DFT results

crystal  system  method  remark  result
cubic diamond (carbon)  Al_C-V_C pair, charge -2, spin 1/2, about C2h symmetry, nucleus: C with 4 C at 1.52 to 1.55 Å, 1.52 Å from the atom with the most spin, mean of 4 alike  PBEsol on HSE06 geometries  not a gapped ground state in this method  ¹³C Fermi contact term a -4.57 MHz; dipolar part of the ¹³C hyperfine interaction, (A∥ − A_iso)/2 0.48 MHz; Voronoi spin population of the atom 0.001 electrons
4H-carborundum  Mg_Si-Sc_Si pair, 4H polytype, charge 0, spin 3/2, on the hexagonal site of Si and the quasi-cubic site of Si, about Cs symmetry, nucleus: C with 3 Si at 1.85 to 1.86 Å and 1 Mg at 2.11 Å, 3.29 Å from the atom with the most spin, mean of 2 alike  HSE06  the ground state is unsure  ¹³C Fermi contact term a 12.4 MHz; dipolar part of the ¹³C hyperfine interaction, (A∥ − A_iso)/2 13.3 MHz; Voronoi spin population of the atom 0.422 electrons; s-projected spin magnetization within the atom's PAW sphere 0.013 electrons; local p-channel spin population (PAW-sphere projection) 0.233 electrons